Computed values

* SiO2 on a 4H-SiC(11-20) substrate, O vacancy (charge +1; spin moment 1 μB; 0.6 Å into the amorphous SiO2 from the interface; nearest its centre are C at 1.7 Å, Si at 2.2 Å and O at 2.3 Å) in a stack: PBEsol on HSE06 geometries (remark: atoms' shifts narrowly missed their lab check; one small model of the interface) initial-state C 1s binding-energy shift caused by the defect (one atom 1.7 Å from the defect's centre) -0.69 eV, initial-state Si 2p binding-energy shift caused by the defect (one atom 2.2 Å from the defect's centre) 0.58 eV, initial-state O 1s binding-energy shift caused by the defect (one atom 2.3 Å from the defect's centre) 0.91 eV, initial-state O 1s binding-energy shift caused by the defect (mean over 2 atoms 2.5 Å from the defect's centre) 0.54 eV, initial-state Si 2p binding-energy shift caused by the defect (one atom 2.7 Å from the defect's centre) 1.26 eV, initial-state Si 2p binding-energy shift caused by the defect (one atom 2.8 Å from the defect's centre) 0.34 eV